Computed values

α-Al2O3 in R-3c, Ge on Al's site next to Si on Al's site, charge -2, atom: O with 1 Si at 1.63 Å and 2 Al at 1.84 to 1.86 Å, 1.6 Å from the defect
functional: HSE06 ΔSCF on r²SCAN geometries
remark: such values missed their lab check
O 1s core-level shift relative to the perfect crystal: -0.17 eV

amorphous phase of In-Ga-Zn-O with 2:1:1 cation stoichiometry, O atom (of a hydroxyl; neighbours Ga at 1.98 Å (which has 5 O), In at 2.32 Å (5 O), In at 2.34 Å (5 O); H at 0.986 Å; 0.99 Å from the defect) at interstitial H (charge +1; as a hydroxyl; nearest metals Ga at 2.4 Å, In at 2.7 Å, In at 2.8 Å, Ga at 2.9 Å and Zn at 3.0 Å)
functional: r²SCAN ΔSCF
remark: a learned potential made the glass; without the cell's charged background, about 0.2 eV higher per unit of positive charge
oxygen 1s core-level binding energy minus its mean value in the film without defects: 1.44 eV

InGaZnO4 in the amorphous phase, O atom (neighbours Ga at 1.82 Å (which has 4 O), Ga at 1.86 Å (4 O), In at 2.23 Å (6 O); 2.54 Å from the defect) at an O vacancy holding one H (charge +1; as H on metal; the missing O was bonded to 1 In, 1 Ga and 2 Zn; nearest metals Ga at 2.0 Å, Zn at 2.2 Å, Zn at 2.4 Å, In at 3.0 Å and Ga at 3.1 Å)
functional: LAK ΔSCF on r²SCAN geometries
remark: not checked against measurements; a learned potential made the glass; without the cell's charged background, about 0.2 eV higher per unit of positive charge
oxygen 1s core-level binding energy minus its mean value in the film without defects: 0.54 eV

monoclinic hafnium oxide in P21/c, monoclinic, As_Hf, charge +1, atom: O with 3 Hf at 2.04 to 2.09 Å, 2.9 Å from the defect
functional: PBEsol ΔSCF on r²SCAN geometries
remark: such values missed their lab check
ΔEB(O 1s) relative to the same site in the perfect lattice: -0.52 eV
O 1s XPS chemical shift vs. the mean of all oxygen sites in the defect-free crystal: -0.28 eV

SiO2 layer on the (110) surface of silicon, O atom (bonded to 1 H at 0.99 Å and 2 Si at 1.74 to 1.88 Å; bonded to the added H; 1.0 Å into the amorphous SiO2 from the interface) at interstitial H (charge +1; 1.3 Å into the amorphous SiO2 from the interface) in a stack
functional: HSE06 ΔSCF
remark: atoms' shifts narrowly missed their lab check; one small model of the interface
O 1s binding energy shift with respect to the same atom without the defect: 3.19 eV

amorphous In-Zn oxide (In:Zn = 1:1), O atom (of those within 4 Å) whose 1s level changes most at an O vacancy holding two H (charge 0)
functional: r²SCAN ΔSCF
remark: not checked against measurements; a learned potential made the glass; some sites include a lasting rearrangement of the glass
mean shift in O 1s core-electron binding energy (ΔCEBE) across 4 sites, measured from the oxygen average in the defect-free film: 0.09 eV
O 1s BE shift vs. the defect-free film's O mean (lowest of 4 sites): -0.17 eV
O 1s chemical shift with respect to the average O 1s binding energy in the defect-free film, highest of 4 sites: 0.42 eV
site-to-site variation (1σ) in the O 1s core-level shift across 4 sites: 0.24 eV

low quartz (silica), Na_i, charge +1, atom: O with 2 Si at 1.63 to 1.64 Å and 1 Na at 2.17 Å, 2.2 Å from the defect
functional: HSE06 ΔSCF on r²SCAN geometries
remark: such values missed their lab check
O 1s core-level shift relative to the perfect crystal: 1.30 eV

m-HfO2(010) with TiN(001) top and bottom electrodes, O atom (bonded to 3 Hf at 2.06 to 2.18 Å; 4.4 Å into the monoclinic HfO2(010) from the electrode's outer plane) in a stack
functional: LAK ΔSCF on r²SCAN geometries
remark: atoms' shifts narrowly missed their lab check; one small model of the interface; the stack has a lower, rebuilt form; the shift's zero is unsure by a few tenths of an eV
oxygen 1s binding energy minus its average over the monoclinic HfO2(010) region 3 to 5.5 Å away from the metal: 0.36 eV

Al2O3/In0.5Ga0.5As(001) stack (cation-terminated substrate), O atom (bonded to 3 Al at 1.78 to 1.91 Å; 2.8 Å from the defect's centre; 4.1 Å into the amorphous Al2O3 from the interface) at an O vacancy (charge +2; 5.8 Å into the amorphous Al2O3 from the interface) in a stack
functional: HSE06 ΔSCF
remark: atoms' shifts narrowly missed their lab check; one small model of the interface; the alloy is an ordered stand-in; atoms move off their sites
O 1s chemical shift from the average binding energy in the bulk-like region of the amorphous Al2O3 in the absence of the defect: -0.05 eV

amorphous phase of In-Ga-Zn-O with 3:1:2 cation stoichiometry, O atom (of a hydroxyl; neighbours In at 2.27 Å (which has 6 O), In at 2.30 Å (5 O), In at 2.32 Å (6 O); H at 0.977 Å; 0.98 Å from the defect) at interstitial H (charge -1; as a hydroxyl; nearest metals In at 2.3 Å, In at 2.4 Å, In at 2.4 Å, In at 2.8 Å and In at 2.9 Å)
functional: HSE06 ΔSCF on r²SCAN geometries
remark: a learned potential made the glass; it may ionize in a larger cell; metals trap two of the electrons, and in HSE06 such forms are almost never as stable as charge +1; without the cell's charged background, about 0.2 eV higher per unit of positive charge
oxygen 1s core-level binding energy minus its mean value in the film without defects: 1.37 eV

Si0.5Ge0.5(100)-(2×1):H with one H per dimer atom, O atom (bonded to 2 Si of the surface) of reacted RuO4 (split into O3Ru (on Ge and Si) and O (on Si)), coverage 0.82 × 10¹⁴ cm⁻²
functional: r²SCAN ΔSCF on r²SCAN+rVV10 geometries
remark: not checked against measurements; one random arrangement of the alloy; other products may be lower
chemical shift ΔEb of the oxygen 1s binding energy relative to oxygen bonded to ruthenium in RuO4 vapour: -3.51 eV
initial-state term of ΔEB(O 1s) relative to O attached to Ru in RuO4 gas: -2.33 eV
electronic relaxation part of the oxygen 1s XPS shift, referenced to O attached to Ru in RuO4 vapour: -1.18 eV

amorphous phase of In-Ga-Zn-O with 5:1:6 cation stoichiometry, O atom (neighbours Ga at 1.89 Å (which has 5 O), Zn at 1.94 Å (4 O), Zn at 2.07 Å (5 O), In at 2.21 Å (5 O); 3.53 Å from the defect) at interstitial H (charge -1; as H on metal; nearest metals In at 1.9 Å, In at 1.9 Å, In at 2.8 Å, Zn at 3.0 Å and Zn at 3.2 Å)
functional: r²SCAN ΔSCF
remark: not checked against measurements; a learned potential made the glass; usually not the lowest form at this charge; without the cell's charged background, about 0.2 eV higher per unit of positive charge
oxygen 1s core-level binding energy minus its mean value in the film without defects: 0.16 eV

amorphous phase of In-Ga-Zn-O with 2:2:1 cation stoichiometry, O atom (of a hydroxyl; neighbours Zn at 1.98 Å (which has 4 O), In at 2.16 Å (5 O); H at 0.983 Å; 0.98 Å from the defect) at interstitial H (charge -1; as a hydroxyl; nearest metals In at 2.5 Å, Zn at 2.5 Å, In at 2.9 Å, Zn at 3.0 Å and In at 3.2 Å)
functional: r²SCAN ΔSCF
remark: a learned potential made the glass; metals trap two of the electrons, and in HSE06 such forms are almost never as stable as charge +1; includes a lasting rearrangement of the glass; without the cell's charged background, about 0.2 eV higher per unit of positive charge
oxygen 1s core-level binding energy minus its mean value in the film without defects: 0.66 eV

indium gallium oxide (amorphous, 1 In per 1 Ga), O atom (neighbours Ga at 1.86 Å (which has 5 O), In at 2.05 Å (5 O), In at 2.24 Å (6 O)), no defects, quench #3
functional: r²SCAN ΔSCF
remark: not checked against measurements; a learned potential made the glass
oxygen 1s core-level binding energy minus its mean value in the film without defects: -0.27 eV

bare Cu(111) slab, O atom (bonded to H and S) of intact adsorbed MeSO3H, coverage 1.14 × 10¹⁴ cm⁻²
functional: RPBE ΔSCF on r²SCAN+rVV10 geometries
remark: not checked against measurements
core-level O 1s binding-energy shift (relative to O bonded to H and S in gaseous MeSO3H, after adding the adsorbate-free surface's work function): -2.34 eV

amorphous phase of In-Ga-Zn-O with 1:2:1 cation stoichiometry, O atom (of a hydroxyl; neighbours Ga at 1.89 Å (which has 4 O), Ga at 2.19 Å (5 O); H at 0.999 Å; 1.0 Å from the defect) at an O vacancy holding two H (charge +2; as one H on metal and a hydroxyl; the missing O was bonded to 1 In, 2 Ga and 1 Zn; nearest metals Ga at 1.7 Å, Ga at 2.2 Å, In at 2.4 Å, Zn at 2.5 Å and Zn at 3.6 Å)
functional: r²SCAN ΔSCF
remark: a learned potential made the glass; without the cell's charged background, about 0.2 eV higher per unit of positive charge
oxygen 1s core-level binding energy minus its mean value in the film without defects: 0.86 eV

amorphous phase of In-Ga-Zn-O with 2:1:2 cation stoichiometry, O atom (of a hydroxyl; neighbours Zn at 2.08 Å (which has 5 O), In at 2.29 Å (4 O); H at 0.967 Å; 0.97 Å from the defect) at interstitial H (charge -1; as a hydroxyl; nearest metals Zn at 2.5 Å, In at 2.7 Å, Ga at 2.7 Å, Ga at 2.9 Å and Ga at 3.0 Å)
functional: r²SCAN ΔSCF
remark: a learned potential made the glass; it may ionize in a larger cell; metals trap two of the electrons, and in HSE06 such forms are almost never as stable as charge +1; includes a lasting rearrangement of the glass; without the cell's charged background, about 0.2 eV higher per unit of positive charge
oxygen 1s core-level binding energy minus its mean value in the film without defects: 0.71 eV

amorphous InGaZnO4 capped with amorphous SiO2, O atom (bonded to 1 Si at 1.67 Å and 2 In at 2.09 to 2.24 Å; 2.7 Å from the defect's centre; 0.3 Å into the amorphous SiO2 from the interface) at an O vacancy with added 2 F (charge 0; 1.3 Å into the amorphous InGaZnO4 from the interface) in a stack
functional: PBEsol ΔSCF on HSE06 geometries
remark: atoms' shifts narrowly missed their lab check; one small model of the interface; includes this model's interface dipole
O 1s chemical shift from the average binding energy in the bulk-like region of the amorphous InGaZnO4 in the absence of the defect: 1.42 eV
oxygen 1s chemical shift excluding final-state screening, referred to the average photoemission line inside the amorphous InGaZnO4 film without the defect: 0.75 eV
O 1s final-state shift, referenced to the mean peak position in the interior of the pristine amorphous InGaZnO4: 0.67 eV

gallium zinc oxide (amorphous, 1 Ga per 5 Zn), O atom (neighbours Ga at 1.81 Å (which has 5 O), Ga at 1.83 Å (4 O), Zn at 1.92 Å (4 O); 3.01 Å from the defect) at an O vacancy holding one H (charge -1; as H on metal; the missing O was bonded to 2 Ga and 1 Zn; nearest metals Ga at 1.7 Å, Zn at 1.8 Å, Ga at 2.5 Å, Zn at 3.1 Å and Zn at 3.3 Å)
functional: HSE06 ΔSCF on r²SCAN geometries
remark: not checked against measurements; a learned potential made the glass; metals trap two of the electrons, and in HSE06 such forms are almost never as stable as charge +1; without the cell's charged background, about 0.2 eV higher per unit of positive charge
oxygen 1s core-level binding energy minus its mean value in the film without defects: -0.39 eV

hexagonal lanthanum oxide, H_i, charge -1, atom: O with 4 La at 2.36 to 2.48 Å, 4.6 Å from the defect
functional: r²SCAN ΔSCF
remark: such values missed their lab check
ΔEB(O 1s) relative to the same site in the perfect lattice: -0.14 eV
O 1s XPS chemical shift vs. the mean of all oxygen sites in the defect-free crystal: -0.01 eV
initial-state O 1s binding-energy shift with respect to the corresponding site in the pristine crystal: -0.13 eV
final-state term of the O 1s CLS (referenced to the equivalent site in the defect-free bulk): -0.01 eV

HfO2/nitrided-SiO2 gate stack on Si(001), O atom (bonded to 3 Hf at 2.03 to 2.06 Å; 4.8 Å into the amorphous HfO2 from the SiO2/HfO2 interface nearest the channel's lower face) in a stack
functional: r²SCAN ΔSCF on HSE06 geometries
remark: atoms' shifts narrowly missed their lab check; one small model of the interface; includes this model's interface dipole
O 1s XPS chemical shift referenced to the mean line in the interior of the amorphous SiO2 above the channel: -1.63 eV

β-Si3N4 (0001) surface without adsorbates, O atom (bonded to C, and to Si of the surface) of intact adsorbed acetic acid, coverage 0.67 × 10¹⁴ cm⁻²
functional: r²SCAN ΔSCF on r²SCAN+rVV10 geometries
remark: not checked against measurements; the surface is metastable, as it has a lower form; at best metastable, as a reacted form is lower
chemical shift ΔEb of the oxygen 1s binding energy relative to oxygen bonded to carbon in AcOH vapour: -0.83 eV
initial-state term of ΔEB(O 1s) relative to O attached to C in AcOH gas: 0.89 eV
electronic relaxation part of the oxygen 1s XPS shift, referenced to O attached to C in AcOH vapour: -1.72 eV

gallium zinc oxide (amorphous, 1 Ga per 2 Zn), O atom (neighbours Ga at 1.80 Å (which has 4 O), Zn at 2.02 Å (4 O), Zn at 2.02 Å (5 O)), no defects, quench #2
functional: LAK ΔSCF on r²SCAN geometries
remark: not checked against measurements; a learned potential made the glass
oxygen 1s core-level binding energy minus its mean value in the film without defects: -0.01 eV

indium gallium oxide (amorphous, 1 In per 5 Ga), O atom (neighbours Ga at 2.00 Å (which has 3 O), Ga at 2.04 Å (5 O), Ga at 2.05 Å (4 O), In at 2.21 Å (5 O); 2.58 Å from the defect) at an O vacancy holding one H (charge +1; as H on metal; the missing O was bonded to 3 Ga; nearest metals Ga at 2.0 Å, Ga at 2.2 Å, Ga at 2.7 Å, Ga at 3.0 Å and Ga at 3.3 Å)
functional: r²SCAN ΔSCF
remark: not checked against measurements; a learned potential made the glass; includes a lasting rearrangement of the glass; without the cell's charged background, about 0.2 eV higher per unit of positive charge
oxygen 1s core-level binding energy minus its mean value in the film without defects: 0.51 eV